Simulation summary

| compound | space group | case | method | result |
|---|---|---|---|---|
| ordered Hg0.25Mg0.75S0.25Te0.75 | Amm2 | - | HSEsol | calculated E_gap 1.27 eV |
| Ca2EuLa3Zn3In3 | Imm2 | - | PET-OMat-S (machine-learned potential) | formation energy from the elements -0.41 eV atom⁻¹ |
| ordered ZrNbSn0.5Ge0.5 | Cmcm | - | rVV10 | mean density of states in a window of roughly ±0.4 eV centred on E_F 0.583 states/eV per atom |
| Cd2Hg5Te7 | R3m | on the lattice of Mg2Hg5Te7 | HSE06 | calculated minimum direct energy gap 0.232 eV |
| Ga4Al3NAs6 | R3m | - | HSE06 | volume per atom 21.1 Å³ per atom |
| ZnSeO4 | I41/a | - | r²SCAN+rVV10 | calculated E_gap 2.91 eV |
| MgY3O | Pm-3m | - | PBEsol | formation energy from the elements -1.27 eV atom⁻¹ |
| ZrRh2Ni | P4/mmm | - | PBEsol | volume per atom 14.2 Å³ per atom |